Computed values

Task: estimate the r2SCAN result for a CrCo5Al4(110) slab in P4/mmm, tetragonal (8.0 Å thick film).
Answer: density of states within about 0.2 eV of the Fermi energy 0.599 states/eV per atom, spin polarization P close to the Fermi level 14.26 % and maximum atom-resolved spin moment 2.530 μ_B

Task: estimate the r2SCAN result for Co3Rh5Zn4B4 in P1, triclinic.
Answer: cell volume per atom 11.1 Å³/atom

Task: estimate the SevenNet-0 (machine-learned potential) result for FeNi6 in R-3.
Answer: cell volume per atom 10.8 Å³/atom

Q: What does r2SCAN give for the neutral Cu_Ni defect in NiCu2Al in Cm, monoclinic (36-atom supercell)?
A: The average displacement of first-nearest-neighbor atoms away from the defect site is 0.016 Å and the max. displacement of host atoms is 0.033 Å.

Q: What does TM give for La2PdRh in Pm, monoclinic?
A: The density of states within about 0.4 eV of the Fermi energy is 0.624 states/eV per atom and the ΔE_mix vs. Cmcm LaRh and Cmcm LaPd is -10.60 meV per atom.

Task: estimate the r2SCAN result for an Y3Au2Zn(110) slab in P4/mmm, tetragonal (7.5 Å thick film).
Answer: theoretical E_gap 0.00 eV

Task: estimate the HSE06 result for a neutral Te vacancy (site 3 of 9) in a sheet of Sc2Bi2Sb2Te9 (30-atom cell).
Answer: theoretical max. energy gap near E_F 0.361 eV and theoretical E_gap (HOMO-LUMO) 0.282 eV

Task: estimate the r2SCAN result for Ba substituting for Rb (6-fold site) in Rb4CdBr6 in R-3c (1 in 16).
Answer: lattice constant a 13.19 Å, c 16.25 Å, ⟨d_NN⟩ (dopant site, 6-fold coordination) 3.220 Å and atomic volume change ΔΩ/Ω_0 0.604 %

Q: What does HSE06 give for a KZnP(11-20) slab in P63/mmc, hexagonal (4.0 Å thick film)?
A: The EA is 1.29 eV.

Q: What does PBEsol give for a ScRhPtIn(100) slab in I-4m2, tetragonal (10.7 Å thick film)?
A: The E_surf is 1.65 J m⁻².

Q: What does r2SCAN give for the neutral V_Rh defect (site 2 of 5) in WRh5 in Amm2, orthorhombic (36-atom supercell)?
A: The density of states within about 0.4 eV of the Fermi energy is 1.010 states/eV per atom.

Q: What does SevenNet-l3i5 (machine-learned potential) give for Cr3Mn4 in I4/mmm, tetragonal?
A: The cell volume per atom is 11.1 Å³/atom.

Task: estimate the r²SCAN-L result for NbVSb4 in Cm, monoclinic (remark: doubtful: it includes the strain energy of another functional's geometry).
Answer: formation energy from the elements -0.17 eV/atom

Task: estimate the r²SCAN-L result for the Hf_Ti defect (site 1 of 2) in ordered TiTa0.5Nb0.5C2 in P4mm, tetragonal (on 1 of 8 sublattice sites).
Answer: density of states within about 0.4 eV of the Fermi energy 0.283 states/eV per atom

Q: What does HSE12 give for Mg2Sc3Cu in P4/mmm, tetragonal?
A: The density of states within about 0.4 eV of the Fermi energy is 0.467 states/eV per atom.

Task: estimate the PBEsol result for the neutral Si_Cr defect in VCrFeSi in F-43m, cubic (32-atom supercell).
Answer: density of states within about 0.4 eV of the Fermi energy 0.828 states/eV per atom and maximum atom-resolved spin moment 0.001 μ_B